Simulation summary

Crystal & Case & Theory & Result \\
\hline
AlN(10$\bar{1}$0) with one NH$_2$ adsorbed at each top-layer Al site and one H at each top-layer N site & surface N atom (bonded to 2 H and Al, and to Al of the adsorbate; donating 2 H bonds to N; 0.2 Å above the adsorbate-free surface's top heavy atom) beside intact adsorbed AlMe2Cl, coverage 1.08 per nm² & r2SCAN+rVV10 & bond length d(N-H) 1.03 Å; bond length d(N-Al) 1.91 Å; r(N_surf–Al_ads) 1.97 Å; H···N length of the shortest donated hydrogen bond 2.12 Å \\
pristine Co(0001) & N atom (bonded to H, C and N) of intact adsorbed benzotriazole, coverage 1.19 per nm² & r2SCAN+rVV10 & bond length d(N-H) 1.02 Å; bond length d(N-C) 1.36 Å; internuclear distance of the nitrogen-nitrogen bond 1.40 Å; Δz above the uppermost heavy atom of the adsorbate-free surface 2.5 Å \\